Computed values

- Ta$_{3}$Si (P4$_{2}$/n), dilute Os dopant: r2SCAN enthalpy of solution of Os substituting for Si 0.20 eV, heat of solution of osmium on the silicon sublattice at the solubility limit 1.69 eV, ΔV per Os-for-Si substitution 4.8 Å³, solute–vacancy binding energy of Os substituting for Si 0.29 eV